Simulation summary

crystal; space group; case; theory; remark; result; experiment
V3B2; P4/mbm, tetragonal; -; DFT (LDA); doubtful: it includes the strain energy of another functional's geometry; ΔH_f -0.8 eV/atom; formation enthalpy -303.76 kJ/mol (298 K)
B20 NiSi; P213, cubic; (001) surface, film 11.2 angstroms in thickness; DFT-PBEsol; -; E_vac − E_F 4.8 eV; NiSi (Pnma): work function 4.82 eV